Computed values

At the r2SCAN+rVV10 level, C12H12Cl4N2O2U [P-1] shows an energy above hull of 175 meV/atom, a cohesive energy of 5.00 eV/atom, a density of 2.44 g/cm³ and a formation energy with spin-orbit coupling of -0.542 eV/atom.